DFT results

ZnBeGe2N4 (space group I-4) by r2SCAN+rVV10 => E_form -0.56 eV/atom